DFT results

r2SCAN meta-GGA gives brittle cleavage parallel to the (10-11) crystallographic plane of rhombohedral lithium niobate (LiNbO₃) (R3c) (LiNbO₃-type structure, stepped cut in a 5.50 Å × 9.11 Å surface cell, in-plane angle 94°) (remark: not checked against measurements; may depend on the slab's thickness; the slab may have begun to change phase, so it may depend on the thickness) a relaxed W_sep (two-surface total, lowest-energy r2SCAN geometry found) of 2.18 J m-2.